Simulation summary

amorphous In-Zn oxide (In:Zn = 2:1), O atom (bonded to 2 In and 2 Zn; 2.79 Å from the defect) at an O vacancy (charge 0; the missing O was bonded to 3 In; nearest metals In at 1.6 Å, In at 2.0 Å, In at 2.1 Å, Zn at 3.6 Å and Zn at 3.6 Å) / LAK on r²SCAN geometries (remark: such values missed their lab check; a learned potential made the glass; the sign means little, as η is near 1) / ¹⁷O quadrupolar coupling constant C_Q: -1.71 MHz
amorphous 1:1:2 indium-gallium-zinc oxide, O atom (bonded to 2 In, 1 Ga and 1 Zn at 1.86 to 2.44 Å), undefected host, quenched structure no. 7 / LAK on r²SCAN geometries (remark: such values missed their lab check; a learned potential made the glass; the sign means little, as η is near 1) / ¹⁷O quadrupolar coupling constant C_Q: 2.48 MHz
amorphous Ga-Zn oxide (Ga:Zn = 2:1), O atom (bonded to 1 Ga and 3 Zn at 1.91 to 2.23 Å), defect-free, quenched sample 3 / r²SCAN with semicore states (remark: such values missed their lab check; a learned potential made the glass) / ¹⁷O quadrupolar coupling constant C_Q: 3.05 MHz
amorphous 1:2:1 indium-gallium-zinc oxide, O atom (bonded to 1 In, 1 Ga and 1 Zn; 2.90 Å from the defect) at an O vacancy with one H 3.9 Å away (charge -1; as H on metal; the missing O was bonded to 2 Ga and 1 Zn; the metals nearest to the vacant site are Ga at 1.3 Å, Ga at 2.1 Å, In at 2.1 Å, Ga at 3.3 Å and Ga at 3.4 Å) / LAK on r²SCAN geometries (remark: such values missed their lab check; a learned potential made the glass; metals trap two of the electrons, and in HSE06 such forms are almost never as stable as charge +1) / ¹⁷O quadrupolar coupling constant C_Q: 5.20 MHz
amorphous InGaZnO4 of low density (5.24 g/cm³), O atom (bonded to 2 In and 2 Zn; 3.01 Å from the defect) at an O vacancy with one H 3.9 Å away (charge -1; as H on metal; the missing O was bonded to 2 In and 1 Ga; the metals nearest to the vacant site are In at 1.6 Å, In at 2.0 Å, In at 2.9 Å, In at 3.5 Å and Ga at 3.5 Å) / HSE06 on r²SCAN geometries (remark: such values missed their lab check; a learned potential made the glass; metals trap two of the electrons, and in HSE06 such forms are almost never as stable as charge +1) / ¹⁷O quadrupolar coupling constant C_Q: 3.89 MHz
amorphous In-Zn oxide (In:Zn = 1:3), O atom (bonded to 5 Zn; to 4 Zn without the defect; 3.17 Å from the defect) at interstitial H (charge -1; as H on metal; nearest metals Zn at 1.6 Å, Zn at 2.4 Å, Zn at 2.4 Å, Zn at 2.7 Å and Zn at 3.2 Å) / r²SCAN (remark: such values missed their lab check; a learned potential made the glass; usually not the lowest form at this charge; includes a lasting rearrangement of the glass) / ¹⁷O quadrupolar coupling constant C_Q: 2.63 MHz / EFG tensor asymmetry: 0.78
amorphous 3:2:1 indium-gallium-zinc oxide, O atom (bonded to 4 In; 3.73 Å from the defect) at an O vacancy holding two H (charge 0; as two H on metals; the missing O was bonded to 1 In and 2 Ga; nearest metals Ga at 2.1 Å, In at 2.1 Å, Ga at 2.4 Å, Ga at 3.2 Å and In at 3.7 Å) / HSE06 on r²SCAN geometries (remark: such values missed their lab check; a learned potential made the glass; the sign means little, as η is near 1) / ¹⁷O quadrupolar coupling constant C_Q: 2.94 MHz
amorphous 5:1:3 indium-gallium-zinc oxide, O atom (bonded to 4 In at 2.12 to 2.26 Å), undefected host, quenched structure no. 5 / LAK on r²SCAN geometries (remark: such values missed their lab check; a learned potential made the glass) / ¹⁷O quadrupolar coupling constant C_Q: -1.40 MHz
amorphous 2:1:3 indium-gallium-zinc oxide, O atom (bonded to 3 In and 1 Zn; 3.41 Å from the defect) at interstitial H (charge -1; as a hydroxyl; nearest metals In at 2.3 Å, In at 2.5 Å, Zn at 2.5 Å, Zn at 2.6 Å and Zn at 2.7 Å) / r²SCAN (remark: such values missed their lab check; a learned potential made the glass; metals trap two of the electrons, and in HSE06 such forms are almost never as stable as charge +1) / ¹⁷O quadrupolar coupling constant C_Q: -1.89 MHz / EFG tensor asymmetry: 0.81
amorphous In-Ga-Zn oxide (In:Ga:Zn = 2:1:2), O atom (bonded to 1 In, 1 Ga and 2 Zn; to 1 Ga and 2 Zn without the defect; 2.81 Å from the defect) at interstitial H (charge -1; as H on metal; nearest metals Zn at 1.6 Å, Ga at 2.9 Å, In at 3.0 Å, Zn at 3.0 Å and In at 3.5 Å) / r²SCAN (remark: such values missed their lab check; a learned potential made the glass; usually not the lowest form at this charge) / ¹⁷O quadrupolar coupling constant C_Q: -2.49 MHz / EFG tensor asymmetry: 0.47
amorphous In-Ga-Zn oxide (In:Ga:Zn = 3:1:1), O atom (bonded to 2 In and 2 Zn; 3.54 Å from the defect) at interstitial H (charge +1; as a hydroxyl; nearest metals In at 2.3 Å, In at 2.6 Å, In at 2.7 Å, In at 2.9 Å and In at 3.3 Å) / HSE06 on r²SCAN geometries (remark: such values missed their lab check; a learned potential made the glass; includes a lasting rearrangement of the glass) / ¹⁷O quadrupolar coupling constant C_Q: 4.18 MHz
amorphous 4:1:1 indium-gallium-zinc oxide, O atom (bonded to 1 In and 2 Ga; 2.76 Å from the defect) at an O vacancy holding one H (charge +1; as H on metal; the missing O was bonded to 2 In and 1 Ga; nearest metals Ga at 1.7 Å, In at 2.4 Å, In at 2.6 Å, In at 3.3 Å and In at 3.6 Å) / LAK on r²SCAN geometries (remark: such values missed their lab check; a learned potential made the glass) / ¹⁷O quadrupolar coupling constant C_Q: 4.11 MHz
amorphous In-Zn oxide (In:Zn = 1:1), O atom (of a hydroxyl; neighbours In at 2.11 Å (which has 5 O), In at 2.28 Å (5 O), In at 2.36 Å (5 O); H at 1.009 Å; 1.01 Å from the defect) at an O vacancy holding two H (charge +2; as one H on metal and a hydroxyl; the missing O was bonded to 3 In; nearest metals In at 1.9 Å, In at 2.3 Å, In at 2.7 Å, Zn at 3.3 Å and Zn at 3.4 Å) / r²SCAN (remark: such values missed their lab check; a learned potential made the glass; includes a lasting rearrangement of the glass; the sign means little, as η is near 1) / ¹⁷O quadrupolar coupling constant C_Q: 4.07 MHz / EFG tensor asymmetry: 0.85
amorphous In-Ga oxide (In:Ga = 1:5), O atom (bonded to 3 Ga; 3.60 Å from the defect) at an O vacancy holding two H (charge +2; as one H on metal and a hydroxyl; the missing O was bonded to 1 In and 2 Ga; nearest metals Ga at 1.8 Å, Ga at 1.9 Å, In at 2.3 Å, Ga at 3.1 Å and Ga at 3.3 Å) / LAK on r²SCAN geometries (remark: such values missed their lab check; a learned potential made the glass) / ¹⁷O quadrupolar coupling constant C_Q: 4.79 MHz
amorphous 1:4:1 indium-gallium-zinc oxide, O atom (bonded to 2 Ga and 1 Zn; 2.73 Å from the defect) at interstitial H (charge -1; as a hydroxyl; nearest metals Ga at 2.3 Å, Zn at 2.6 Å, Ga at 2.6 Å, In at 2.8 Å and Zn at 2.9 Å) / HSE06 on r²SCAN geometries (remark: such values missed their lab check; a learned potential made the glass; metals trap two of the electrons, and in HSE06 such forms are almost never as stable as charge +1; includes a lasting rearrangement of the glass) / ¹⁷O quadrupolar coupling constant C_Q: 5.81 MHz
amorphous 1:3:6 indium-gallium-zinc oxide, O atom (bonded to 3 Ga and 1 Zn; 2.49 Å from the defect) at an O vacancy with one H 3.7 Å away (charge -1; as H on metal; the missing O was bonded to 1 Ga and 3 Zn; the metals nearest to the vacant site are Ga at 1.3 Å, Ga at 1.7 Å, Zn at 2.3 Å, Zn at 3.3 Å and Zn at 3.4 Å) / r²SCAN (remark: such values missed their lab check; a learned potential made the glass; metals trap two of the electrons, and in HSE06 such forms are almost never as stable as charge +1) / ¹⁷O quadrupolar coupling constant C_Q: 2.89 MHz / EFG tensor asymmetry: 0.82
amorphous In-Ga oxide (In:Ga = 3:1), O atom (bonded to 3 In and 1 Ga; 2.93 Å from the defect) at interstitial H (charge -1; as a hydroxyl; nearest metals In at 2.4 Å, In at 2.6 Å, In at 2.8 Å, In at 2.8 Å and In at 3.5 Å) / HSE06 on r²SCAN geometries (remark: such values missed their lab check; a learned potential made the glass; it may ionize in a larger cell; metals trap two of the electrons, and in HSE06 such forms are almost never as stable as charge +1; includes a lasting rearrangement of the glass; the sign means little, as η is near 1) / ¹⁷O quadrupolar coupling constant C_Q: -3.20 MHz
amorphous oxide of Ga and Zn in the atomic ratio 1:2, O atom (bonded to 2 Ga and 2 Zn; 2.80 Å from the defect) at an O vacancy (charge +2; the missing O was bonded to 1 Ga and 3 Zn; nearest metals Zn at 2.1 Å, Ga at 2.3 Å, Zn at 2.5 Å, Zn at 2.7 Å and Zn at 2.9 Å) / LAK on r²SCAN geometries (remark: such values missed their lab check; a learned potential made the glass; includes a lasting rearrangement of the glass) / ¹⁷O quadrupolar coupling constant C_Q: -3.74 MHz
amorphous Ga2O3, O atom (bonded to 4 Ga at 1.93 to 2.10 Å), undefected host, quenched structure no. 7 / LAK on r²SCAN geometries (remark: such values missed their lab check; a learned potential made the glass) / ¹⁷O quadrupolar coupling constant C_Q: -1.77 MHz
amorphous oxide of In and Zn in the atomic ratio 5:1, O atom (bonded to 2 In and 1 Zn; to 3 In and 1 Zn without the defect; 3.47 Å from the defect) at an O vacancy (charge 0; the missing O was bonded to 4 In; nearest metals In at 1.9 Å, In at 2.3 Å, In at 2.5 Å, In at 2.7 Å and Zn at 3.1 Å) / r²SCAN (remark: such values missed their lab check; a learned potential made the glass; it may ionize in a larger cell) / ¹⁷O quadrupolar coupling constant C_Q: 3.71 MHz / EFG tensor asymmetry: 0.87
amorphous oxide of In and Zn in the atomic ratio 1:5, O atom (bonded to 4 Zn; 3.96 Å from the defect) at interstitial H (charge +1; as a hydroxyl; nearest metals Zn at 2.2 Å, Zn at 2.3 Å, Zn at 2.4 Å, Zn at 2.5 Å and Zn at 2.6 Å) / LAK on r²SCAN geometries (remark: such values missed their lab check; a learned potential made the glass) / ¹⁷O quadrupolar coupling constant C_Q: -1.35 MHz
amorphous oxide of In and Zn in the atomic ratio 1:2, O atom (bonded to 2 In and 2 Zn at 2.00 to 2.19 Å), undefected host, quenched structure no. 3 / LAK on r²SCAN geometries (remark: such values missed their lab check; a learned potential made the glass) / ¹⁷O quadrupolar coupling constant C_Q: 2.72 MHz
amorphous oxide of Ga and Zn in the atomic ratio 5:1, O atom (bonded to 2 Ga and 1 Zn at 1.80 to 2.06 Å), undefected host, quenched structure no. 4 / r²SCAN with semicore states (remark: such values missed their lab check; a learned potential made the glass) / ¹⁷O quadrupolar coupling constant C_Q: 4.71 MHz
amorphous oxide of In and Ga in the atomic ratio 2:1, O atom (bonded to 2 In and 1 Ga; 3.35 Å from the defect) at an O vacancy holding one H (charge +1; as H on metal; the missing O was bonded to 4 In; nearest metals In at 2.2 Å, In at 2.2 Å, In at 2.4 Å, In at 2.6 Å and In at 3.6 Å) / HSE06 on r²SCAN geometries (remark: such values missed their lab check; a learned potential made the glass) / ¹⁷O quadrupolar coupling constant C_Q: 5.92 MHz